First-principles data

According to r²SCAN, a (010) slab of double perovskite MgLa2RhO6 (5.6 Å film) has an IP of 5.10 eV.